DFT results

At the LDA level, the (11-20) surface of AgCrTe2 (space group R3m) (4.1 Å film) (remark: doubtful: it includes the strain energy of another functional's geometry) shows a surface energy of 0.49 J/m².

According to SevenNet-l3i5+D3(BJ) (machine-learned potential), the (11-20) surface of ScCdInO4 (space group R3m) (5.1 Å film) has a surface energy of 1.24 J/m².

According to PET-OMAD-S (machine-learned potential), the (010) face of orthorhombic CuBiTeSe (space group Pmc2_1, orthorhombic) (film 13.1 angstroms in thickness) has a surface energy of 0.25 J/m².

At the PET-OMAD-S (machine-learned potential) level, the (010) face of monoclinic PtPdTe4 (space group P2_1/c, monoclinic) (film 9.9 angstroms in thickness) shows a surface energy of 0.34 J/m².

At the GGA-PBEsol level, the (001) face of B31 NiSi (film 14.0 angstroms in thickness) (remark: doubtful: it includes the strain energy of another functional's geometry) shows a surface energy of 2.09 J/m².

At the EAM (force field) level, the (111) face of L12 AlCu3 (film 8.5 angstroms in thickness) shows a surface energy of 1.39 J/m².

At the WC level, the (110) face of cubic LiZnP (space group F-43m, cubic) (film 14.2 angstroms in thickness) shows a surface energy of 0.78 J/m².

According to r²SCAN, the (11-20) face of hexagonal Ge3C (space group P-6m2, hexagonal) (film 9.1 angstroms in thickness) (remark: doubtful: it includes the strain energy of another functional's geometry) has a surface energy of 0.00 J/m².

At the LDA level, the (010) surface of AlNbO4 (space group Pnc2) (6.9 Å film) (remark: doubtful: it includes the strain energy of another functional's geometry) shows a surface energy of 2.22 J/m².

At the GGA-PBEsol level, the (010) face of sanmartinite (ZnWO4) (film 11.6 angstroms in thickness) (remark: doubtful: it includes the strain energy of another functional's geometry) shows a surface energy of 0.40 J/m².

At the MACE-MPA-0 (machine-learned potential) level, the (010) face of orthorhombic CoFe (space group Cmmm, orthorhombic) (film 8.1 angstroms in thickness) shows a surface energy of 2.35 J/m².

At the r²SCAN level, the (001) surface of MoCo2B4 (space group Immm) (6.2 Å film) (remark: doubtful: it includes the strain energy of another functional's geometry) shows a surface energy of 2.62 J/m².